First-principles data

A substitutional Sr impurity at the Na site (SrNa) in sodium copper hydride (Na2CuH3) (Cmce, no. 64) (site 8f at 0 0.05 0.15) was studied in r2SCAN with HSE06 band edges (remark: further charges may be stable), where its number of unpaired spins in charge state +1 equals 0.00 and its number of unpaired spins in charge state 0 equals 1.
Within r2SCAN+rVV10 with HSE06 band edges, a substitutional Sb impurity at the Sn site (SbSn) in barium tin telluride (Ba5SnTe6) (C2/m, no. 12) (remark: further charges may be stable) is found to have a number of unpaired spins in charge state +1 of 0.00, a number of unpaired spins in charge state -1 of 0.00, a number of unpaired spins in charge state -2 of 1 and a number of unpaired spins in charge state -3 of 0.00.
Within r2SCAN with HSE06 band edges, Si on the Hf site (SiHf) in BaHfSi3O9 (P-6c2, no. 188) is found to have a number of unpaired spins in charge state +1 of 1 and a number of unpaired spins in charge state 0 of 0.00.
Within r2SCAN with HSE06 band edges, La on the Ca site (LaCa) in calcium lanthanum niobium oxide (Ca2LaNbO6) (R3, no. 146) (site 3a at 0 0 0) is found to have a number of unpaired spins in charge state +1 of 0.00 and a number of unpaired spins in charge state 0 of 1.
A substitutional Mg impurity at the Sc site (MgSc) in thortveitite (Sc2Si2O7) was studied in r2SCAN with HSE06 band edges (remark: further charges may be stable), where its number of unpaired spins in charge state 0 equals 1 and its number of unpaired spins in charge state -1 equals 0.00.
A substitutional B impurity at the C site (BC) in Sc2CF2 (P-3m1, no. 164) was studied in r2SCAN+rVV10 with HSE06 band edges, where its number of unpaired spins in charge state +1 equals 2, its number of unpaired spins in charge state 0 equals 1 and its number of unpaired spins in charge state -1 equals 0.00.
Within r2SCAN with HSE06 band edges, a P-site vacancy (VP) in In2O(PO4) (P-1, no. 2) is found to have a number of unpaired spins in charge state +2 of 1, a number of unpaired spins in charge state +1 of 0.00, a number of unpaired spins in charge state 0 of 1, a number of unpaired spins in charge state -1 of 0.00 and a number of unpaired spins in charge state -3 of 0.00.
F on O's site in L-SbOF (Pnma) was studied in r2SCAN+rVV10 with HSE06 band edges, where its number of unpaired spins in charge state +1 equals 0.00, its number of unpaired spins in charge state 0 equals 1 and its number of unpaired spins in charge state -1 equals 0.00.